DFT results

r²SCAN+rVV10 on rescaled rev-vdW-DF2 geometries gives a layer of atomic N on the Mo/Si-terminated tetragonal MoSi2(110) surface (5.6 N atoms/nm²) (remark: the same calculation in rev-vdW-DF2 missed its lab check on pure metals) an average adsorption energy per N atom relative to NH3(g) − 3/2 H2(g), negative if exothermic of 0.06 eV.
r²SCAN+rVV10 on rescaled rev-vdW-DF2 geometries gives a layer of atomic N on the stepped Rh(211) surface (5.6 N atoms/nm²) (remark: the same calculation in rev-vdW-DF2 missed its lab check on pure metals; the slab may have a lower magnetic state; metastable, as a structure with two adatoms bonded lies lower) an average adsorption energy per N atom relative to NH3(g) − 3/2 H2(g), negative if exothermic of 0.54 eV.
RPBE on rescaled rev-vdW-DF2 geometries predicts that a layer of atomic N on the Cu(100) surface (10.2 N atoms/nm²) (remark: the same calculation in rev-vdW-DF2 missed its lab check on pure metals; metastable, as a structure with two adatoms bonded lies lower) has an average adsorption energy per N atom relative to NH3(g) − 3/2 H2(g), negative if exothermic of 2.33 eV.